Computed values

formula  space group  method  static dielectric constant κ
KPb2SbTe4  P63/mmc  r2SCAN+rVV10  73.4